First-principles data

formula	symmetry	case	method	result
Hf5NiSn3	P63/mcm	(11-20) surface, no spin	DFT (PBEsol)	specific surface energy 1.71 J m-2
B1 YSe	-	-	r2SCAN meta-GGA	net magnetization 0.00 μB/atom
CuNi3O4	Cmmm	-	r2SCAN+U+rVV10	elastic shear modulus 92 GPa; elastic modulus (E) 240 GPa
Cs10TaAsS8Cl4	Imm2	-	HSEsol	E<sub>f</sub> -1.48 eV per atom
Pt<sub>4</sub>Zn<sub>3</sub>Al	I4/mmm	-	r2SCAN meta-GGA	elastic shear modulus 81 GPa; elastic modulus (E) 213 GPa
Pd<sub>5</sub>Zn<sub>2</sub>As	Pbam	-	r2SCAN meta-GGA	net magnetization 0.00 μB/atom
Cu3VO6	Cmc21	-	r2SCAN meta-GGA	bulk elastic modulus 60 GPa
Hf<sub>2</sub>Ni<sub>3</sub>Al<sub>5</sub>	Fm-3m	-	r2SCAN meta-GGA	cell volume per atom 14.6 Å³/atom
KSr<sub>4</sub>(BO<sub>3</sub>)<sub>3</sub>	Ama2	-	r2SCAN meta-GGA	energy of the self-trapped hole level above the valence band maximum 2.40 eV; self-trapped hole (STH) binding energy 1.13 eV
Na<sub>3</sub>Sr<sub>2</sub>SbO<sub>6</sub>(131) slab	C2/m	-	r2SCAN meta-GGA	specific surface energy 0.63 J m-2
ZnInGaO<sub>4</sub>(100) slab	C2/m	-	r2SCAN meta-GGA	specific surface energy 0.50 J m-2
CeCu4Al	No. 65	(010) facet	DFT (PBEsol)	specific surface energy 1.48 J m-2
Au<sub>2</sub>InGe(101) slab	Pmmn	slab: large	the study of adsorption in BEEF-vdW (on RPBE's structures)	σ<sub>BEEF</sub>-vdW(ΔE<sub>ads</sub>(H)) 0.21 eV
Lu<sub>2</sub>NiIn<sub>2</sub>Sn<sub>4</sub>	Cmmm	-	r2SCAN meta-GGA	ρ 8.84 g/cm³; signed distance to the hull of all other phases (positive above) 20 meV atom⁻¹; cohesive energy 3.85 eV per atom; N(E<sub>F</sub>) 0.41 per eV per atom
ScNb2Si2	P4/mbm	-	r2SCAN meta-GGA	cell volume per atom 16.4 Å³/atom
Hf<sub>2</sub>GeSi<sub>3</sub>	C222<sub>1</sub>	-	r2SCAN meta-GGA	cell volume per atom 16.4 Å³/atom